formula & space group & system & functional & remark & result \\
\hline
monoclinic Ga2O3 & - & F_{O}–V_{Ga} center, charge state +1, S = 3/2, at the Ga site coordinated by 4 O (average distance 1.84 Å) and the O site coordinated by 3 Ga (average distance 1.91 Å), approximately Cs symmetry & HSE06 & the ground state is unsure & combined contribution of all fluorine atoms to the net spin magnetisation 0.00 electrons; combined contribution of all gallium atoms to the net spin magnetisation -0.05 electrons; combined contribution of all oxygen atoms to the net spin magnetisation 3.05 electrons \\
wurtzite GaN & P63mc, #186 & F_{N}–V_{Ga} center, +2 charge state, S = 3/2, symmetry close to Cs & HSE06 & a state with opposed spins is lower; the ground state is unsure & combined contribution of all fluorine atoms to the net spin magnetisation 0.01 electrons; combined contribution of all gallium atoms to the net spin magnetisation -0.03 electrons; combined contribution of all nitrogen atoms to the net spin magnetisation 3.02 electrons \\
HfZrO4 & Pc & F on O's site next to a vacancy of O, polar orthorhombic phase, Hf and Zr in alternate (001) planes, charge 0, spin 1/2, on the O site with 2 Hf and 1 Zr at a mean 2.11 Å and the O site with 2 Hf and 2 Zr at a mean 2.19 Å, about C1 symmetry & r2SCAN on HSE06 geometries & - & combined contribution of all fluorine atoms to the net spin magnetisation 0.01 electrons; combined contribution of all hafnium atoms to the net spin magnetisation 0.33 electrons; combined contribution of all oxygen atoms to the net spin magnetisation 0.28 electrons; combined contribution of all zirconium atoms to the net spin magnetisation 0.39 electrons \\
sinoite (Si2N2O) & - & F_{O}–H_{i} center, -1 charge state, S = 1/2, symmetry close to Cs & PBEsol on HSE06 geometries & this charge is never the stable one & combined contribution of all fluorine atoms to the net spin magnetisation 0.07 electrons; combined contribution of all hydrogen atoms to the net spin magnetisation 0.19 electrons; combined contribution of all nitrogen atoms to the net spin magnetisation 0.18 electrons; combined contribution of all oxygen atoms to the net spin magnetisation 0.05 electrons; combined contribution of all silicon atoms to the net spin magnetisation 0.51 electrons \\
diamond-cubic Ge & - & V_{Ge}–F_{i} center, at the measured lattice, charge -2, spin 1/2, about C1 symmetry & PBEsol on HSE06 geometries & probably depends on the cell's size; sensitive to the k-mesh & combined contribution of all fluorine atoms to the net spin magnetisation 0.02 electrons; combined contribution of all germanium atoms to the net spin magnetisation 0.98 electrons \\
monoclinic HfO2 & - & F_{O}–V_{O} center, q = -2, S = 1/2, 4-fold and 3-fold coordinated O sites with mean Hf–O distances of 2.20 and 2.08 Å, approximate C1 symmetry & DD-PBE0 on HSE06 geometries & - & combined contribution of all fluorine atoms to the net spin magnetisation 0.00 electrons; combined contribution of all hafnium atoms to the net spin magnetisation 0.68 electrons; combined contribution of all oxygen atoms to the net spin magnetisation 0.32 electrons \\
low quartz (SiO2) & - & F_{O}–V_{Si} center, 0 charge state, S = 1/2, symmetry close to C1 & PBEsol on HSE06 geometries & - & combined contribution of all fluorine atoms to the net spin magnetisation 0.00 electrons; combined contribution of all oxygen atoms to the net spin magnetisation 1.00 electrons; combined contribution of all silicon atoms to the net spin magnetisation 0.00 electrons \\
cubic Y2O3 & Ia-3, #206 & F_{O} defect, 0 charge state, S = 1/2, symmetry close to C1 & HSE06 & this charge is never the stable one & combined contribution of all fluorine atoms to the net spin magnetisation 0.01 electrons; combined contribution of all oxygen atoms to the net spin magnetisation 0.37 electrons; combined contribution of all yttrium atoms to the net spin magnetisation 0.63 electrons \\
cubic In2O3 & - & Ge_{In}–F_{i} center, net charge +1, electron spin 1/2, host In site with 6 bonds to O averaging 2.18 Å, symmetry close to C1 & r2SCAN on HSE06 geometries & a lower, rearranged state exists & combined contribution of all fluorine atoms to the net spin magnetisation 0.06 electrons; combined contribution of all germanium atoms to the net spin magnetisation -0.01 electrons; combined contribution of all indium atoms to the net spin magnetisation -0.01 electrons; combined contribution of all oxygen atoms to the net spin magnetisation 0.97 electrons \\
InGaZnO4 & P2/m, #10 & Sn_{Ga}–F_{i} center, ordered Ga/Zn rows, net charge +1, S = 1/2 spin state, roughly Cs-symmetric & HSE06 & - & combined contribution of all fluorine atoms to the net spin magnetisation 0.02 electrons; combined contribution of all gallium atoms to the net spin magnetisation -0.02 electrons; combined contribution of all indium atoms to the net spin magnetisation 0.00 electrons; combined contribution of all oxygen atoms to the net spin magnetisation 0.99 electrons; combined contribution of all tin atoms to the net spin magnetisation 0.00 electrons; combined contribution of all zinc atoms to the net spin magnetisation 0.01 electrons \\
monoclinic ZrO2 & P21/c, #14 & F_{i}–H_{i} center, +1 charge state, S = 1/2, symmetry close to C1 & DD-PBE0 on HSE06 geometries & - & combined contribution of all fluorine atoms to the net spin magnetisation 0.08 electrons; combined contribution of all hydrogen atoms to the net spin magnetisation 0.00 electrons; combined contribution of all oxygen atoms to the net spin magnetisation 0.95 electrons; combined contribution of all zirconium atoms to the net spin magnetisation -0.02 electrons \\
zinc blende Si0.5Ge0.5 & - & F_{i} defect, ordered alloy, q = 0, S = 1/2, near-Cs symmetry & HSE06 & this charge is never the stable one & combined contribution of all fluorine atoms to the net spin magnetisation 0.04 electrons; combined contribution of all germanium atoms to the net spin magnetisation 0.58 electrons; combined contribution of all silicon atoms to the net spin magnetisation 0.38 electrons \\
HfSiO4 & I41/amd, #141 & F_{O} defect, 0 charge state, S = 1/2, symmetry close to Cs & r2SCAN on HSE06 geometries & this charge is never the stable one & combined contribution of all fluorine atoms to the net spin magnetisation 0.00 electrons; combined contribution of all hafnium atoms to the net spin magnetisation 0.05 electrons; combined contribution of all oxygen atoms to the net spin magnetisation 0.41 electrons; combined contribution of all silicon atoms to the net spin magnetisation 0.54 electrons \\